Calculated properties

| Compound | System | Method | Remark | Mean N–cation bond distance, N with 4 cation neighbors, film interior [Å] | Film-interior average Bader charge of nitrogen bonded to 4 cations [e] |
|---|---|---|---|---|---|
| a free-standing (001) film of 6 cation layers cut from polar orthorhombic (Pca21) Hf0.5Zr0.5O2 | polar axis c, Hf and Zr in alternate planes, with 1 × (3 O replaced by 2 N) on each face per 26 Å² cell, faces named by its polarization as cut | r2SCAN+rVV10 | not checked against measurements; the film left that phase as it relaxed, and what it became depends on the search | 2.08 | -1.62 |